Calculations on N-site S (S$_{N}$) in Ti$_{4}$WC$_{4}$N in R$\bar{3}$m (1 in 4) with DFT-r2SCAN yield a cell length a of 3.075 Å, a c-axis length of 37.71 Å, an average of the 6 shortest interatomic distances from the doping site of 2.325 Å and a volumetric strain based on volume per atom of 2.643 %.
With mBJ, we obtain for beryllium monosulfide (BeS) in P4$_{2}$/mnm a median of the energy distribution of optical transitions of 8.521 eV.